* AlGaInSb$_3$ (Cm), under uniaxial strain of +3% in the [001] direction: HSE06 hybrid DFT atomic volume 31 Å^3/atom
* GaNi$_7$ (I4/mmm): PBEsol+DMFT calculated energy gap 0.0 eV
* Ce$_2$Ir$_3$PdSi$_4$ (P$\bar{4}$m2): r2SCAN meta-GGA spin polarization near the Fermi level 28.27 %, largest local spin magnetic moment μ$_{spin}$ 0.697 μB
* CuTaVO6 (P-1), P-1 order with 33% unlike pairs: r2SCAN meta-GGA (remark: not the ground state) largest local spin magnetic moment μ$_{spin}$ 0.663 μB, ΔE relative to the P1 configuration -11.07 meV atom⁻¹
* B$_2$GeMgO$_6$ (R$\bar{3}$): DFT-LDA directionally averaged hole effective mass (harmonic mean) 1.421 m_e
* Al$_2$Mn (P4/mmm): DFT-LDA magnetic moment per atom 0.2 μB per atom
* Pb4SSeTe2 (C2): TPSS (remark: doubtful: it includes the strain energy of another functional's geometry) formation enthalpy -0.5 eV per atom
* Ag2CdZn3Ga2S8 (P1): HSE06 hybrid DFT calculated energy gap 2.7 eV